First-principles data

According to GGA-PBEsol, LiTl₄F₅ (P1, triclinic) has a lattice parameter a of 9.519 Å, a unit-cell edge length b of 9.520 Å and a c lattice constant of 8.929 Å.
According to HSEsol, rock-salt TaC (Fm-3m) has a DOS within ~0.4 eV of E_F of 0.246 states/eV per atom.
According to GGA-PBEsol, a neutral Ti-on-Sc antisite (site 1 of 2) in Sc3TiN4 (Cmmm) (32-atom cell) has a DOS within ~0.4 eV of E_F of 0.213 states/eV per atom.
According to PET-OMat-S (machine-learned potential), the (100) surface of MnFeSi2 (P21) (8.9 Å film) has a surface energy σ of 2.1 J/m^2.